DFT results

Task: estimate the HSEsol result for Cs2TaO2N (space group Cmcm).
Answer: net magnetic moment μ 0.0 μB/atom

Task: estimate the r2SCAN meta-GGA result for NaSr2O (space group Cmme).
Answer: shear modulus G 7 GPa and elastic modulus (E) 17 GPa

Task: estimate the r2SCAN meta-GGA result for SrBiRuO6 (space group P-31m).
Answer: density 6.15 g/cc, decomposition energy ΔEd (compound minus competing phases) 35 meV atom⁻¹ and E_coh 4.60 eV/atom

Q: What does r2SCAN meta-GGA give for Fe2AsS3 (space group P21)?
A: The density is 5.53 g/cc, the decomposition energy ΔEd (compound minus competing phases) is 103 meV atom⁻¹ and the E_coh is 3.86 eV/atom.

Task: estimate the r2SCAN meta-GGA result for La2Pt2Pb (space group P4/mbm).
Answer: formation energy -1.2 eV/atom

Task: estimate the r2SCAN meta-GGA result for LiYbAs (space group P63/mmc).
Answer: computed band gap 0.0 eV

Task: estimate the r2SCAN meta-GGA result for MgMn2GaN (space group P4/mmm).
Answer: largest site-resolved magnetic moment 3.26 μB, saturation magnetization 0.00 T, magnitude of the spin polarisation of the Fermi-level density of states 0.0 % and E(lowest non-FM order) − E(FM) -32 meV per magnetic atom

Q: What does DFT (PBE) give for Cs2TlVF6 (space group Fm-3m)?
A: The density is 5.10 g/cc, the decomposition energy ΔEd (compound minus competing phases) is -3 meV atom⁻¹ and the E_coh is 4.25 eV/atom.
Experimentally, it has a density of 5.38 g/cm³ (elpasolite, powder).

Task: estimate the r2SCAN+rVV10 result for TlCl2 (space group I-42m).
Answer: atomic volume 33 Å^3/atom

Q: What does r2SCAN meta-GGA give for Na3Co2SiO6 (space group C2/m)?
A: The net magnetic moment μ is 0.0 μB/atom.

Q: What does r2SCAN meta-GGA give for LiMg2AgC6 (space group P-1)?
A: The decomposition energy ΔEd (compound minus competing phases) is 450 meV atom⁻¹.

Q: What does r2SCAN meta-GGA give for SrTeO3 (space group P21/c)?
A: The formation energy is -2.1 eV/atom.